Computed values

| formula | space group | theory | result |
|---|---|---|---|
| RhVNb$_2$ | P4$_2$/mmc | r2SCAN meta-GGA | Bader volume averaged over Nb sites 15.2 Å3; Bader volume averaged over V sites 12.4 Å3; Bader volume averaged over Rh sites 21.3 Å3 |
| Zr2Cr3Mn | C2/m | r2SCAN meta-GGA | Bader volume averaged over Zr sites 16.1 Å3; Bader volume averaged over Cr sites 16.6 Å3; Bader volume averaged over Mn sites 17.5 Å3 |
| LiNaKBr$_3$ | P2$_1$/m | r2SCAN+rVV10 | Bader volume averaged over K sites 21.8 Å3; Bader volume averaged over Na sites 9.6 Å3; Bader volume averaged over Li sites 3.7 Å3; Bader volume averaged over Br sites 43.7 Å3 |
| Al$_2$InCsBr$_8$ | R$\bar{3}$ | r2SCAN+rVV10 | Bader volume averaged over Cs sites 39.2 Å3; Bader volume averaged over In sites 32.5 Å3; Bader volume averaged over Al sites 5.3 Å3; Bader volume averaged over Br sites 41.8 Å3 |
| LaF$_3$ | Pnma | r2SCAN meta-GGA | Bader volume averaged over La sites 17.1 Å3; Bader volume averaged over F sites 13.4 Å3 |
| Pd$_5$Ni$_2$La$_5$ | C2/m | r2SCAN meta-GGA | Bader volume averaged over La sites 22.4 Å3; Bader volume averaged over Ni sites 17.6 Å3; Bader volume averaged over Pd sites 25.7 Å3 |
| InY | Pnma | r2SCAN meta-GGA | Bader volume averaged over Y sites 19.0 Å3; Bader volume averaged over In sites 35.1 Å3 |
| MnCrV | I4mm | r2SCAN meta-GGA | Bader volume averaged over V sites 11.8 Å3; Bader volume averaged over Cr sites 13.7 Å3; Bader volume averaged over Mn sites 14.5 Å3 |
| Na3Tl(TeO3)2 | P-3 | r2SCAN meta-GGA | Bader volume averaged over Na sites 8.8 Å3; Bader volume averaged over Tl sites 27.6 Å3; Bader volume averaged over Te sites 22.1 Å3; Bader volume averaged over O sites 18.2 Å3 |
| AlZn$_2$ | P$\bar{3}$m1 | r2SCAN meta-GGA | Bader volume averaged over Zn sites 15.5 Å3; Bader volume averaged over Al sites 13.8 Å3 |
| UK$_3$O$_4$ | P2/c | r2SCAN+U | Bader volume averaged over K sites 19.9 Å3; Bader volume averaged over U sites 16.2 Å3; Bader volume averaged over O sites 16.9 Å3 |
| Ni$_4$La$_2$Ge$_3$P | P4mm | r2SCAN meta-GGA | Bader volume averaged over La sites 20.6 Å3; Bader volume averaged over Ni sites 13.5 Å3; Bader volume averaged over Ge sites 18.3 Å3; Bader volume averaged over P sites 18.4 Å3 |
| InRh$_5$Sr$_2$B$_2$ | P4/mbm | r2SCAN meta-GGA | Bader volume averaged over Sr sites 15.0 Å3; Bader volume averaged over Rh sites 18.2 Å3; Bader volume averaged over In sites 18.5 Å3; Bader volume averaged over B sites 7.9 Å3 |
| Sc2Ir12Si7 | P-6 | r2SCAN meta-GGA | Bader volume averaged over Sc sites 10.8 Å3; Bader volume averaged over Ir sites 19.1 Å3; Bader volume averaged over Si sites 7.9 Å3 |
| InBa$_4$O | I4$_1$/a | r2SCAN meta-GGA | Bader volume averaged over Ba sites 41.6 Å3; Bader volume averaged over In sites 80.2 Å3; Bader volume averaged over O sites 20.6 Å3 |
| TlCu2Te2 | I4/mmm | r2SCAN meta-GGA | Bader volume averaged over Tl sites 30.5 Å3; Bader volume averaged over Cu sites 14.3 Å3; Bader volume averaged over Te sites 33.0 Å3 |
| MgAg6Al3 | P21/m | r2SCAN meta-GGA | Bader volume averaged over Mg sites 6.3 Å3; Bader volume averaged over Ag sites 21.2 Å3; Bader volume averaged over Al sites 11.1 Å3 |
| FrK2CoO2 | I4/mmm | r2SCAN meta-GGA | Bader volume averaged over Fr sites 39.4 Å3; Bader volume averaged over K sites 19.2 Å3; Bader volume averaged over Co sites 23.8 Å3; Bader volume averaged over O sites 17.9 Å3 |
| Zn$_2$PdSr$_8$ | C2/m | r2SCAN+rVV10 | Bader volume averaged over Sr sites 40.9 Å3; Bader volume averaged over Pd sites 53.1 Å3; Bader volume averaged over Zn sites 52.7 Å3 |
| GaIrMnTi | I$\bar{4}$m2 | r2SCAN meta-GGA | Bader volume averaged over Ti sites 9.6 Å3; Bader volume averaged over Mn sites 12.2 Å3; Bader volume averaged over Ir sites 22.6 Å3; Bader volume averaged over Ga sites 13.3 Å3 |
| GaOsThY | Amm2 | r2SCAN meta-GGA | Bader volume averaged over Y sites 16.9 Å3; Bader volume averaged over Th sites 24.0 Å3; Bader volume averaged over Os sites 28.5 Å3; Bader volume averaged over Ga sites 24.2 Å3 |
| Al$_3$ZnAu$_4$Sr$_2$ | P$\bar{4}$m2 | r2SCAN meta-GGA | Bader volume averaged over Sr sites 18.8 Å3; Bader volume averaged over Au sites 32.3 Å3; Bader volume averaged over Zn sites 15.9 Å3; Bader volume averaged over Al sites 10.1 Å3 |
| C15H10Cl2O | P-1 | r2SCAN+rVV10 | Bader volume averaged over C sites 10.3 Å3; Bader volume averaged over H sites 6.0 Å3; Bader volume averaged over O sites 18.2 Å3; Bader volume averaged over Cl sites 30.6 Å3 |
| Mo$_5$Zr | C2/m | r2SCAN meta-GGA | Bader volume averaged over Zr sites 13.6 Å3; Bader volume averaged over Mo sites 17.1 Å3 |